Sb on S's site in free-standing monolayer 1T-SnS2 was studied in r²SCAN+rVV10 (remark: a further charge may be stable), where its most stable charge with Fermi level in mid gap equals 0.00 e.
Within r²SCAN+rVV10, substitutional defect (NH₃)_S in an unsupported 2H-MoS₂ monolayer is found to have a most stable charge with Fermi level in mid gap of 0.00 e.
Re on Hf's site beside a vacancy of S in free-standing monolayer 1T-HfS2 was studied in HSE06 hybrid DFT (remark: a further charge may be stable), where its most stable charge with Fermi level in mid gap equals 1 e, its highest stable charge equals 2 e and its lowest stable charge equals -1 e.
substitutional defect (O₂)_Se in an unsupported 2H-MoSe₂ monolayer was studied in rev-vdW-DF2, where its most stable charge with Fermi level in mid gap equals 0.00 e.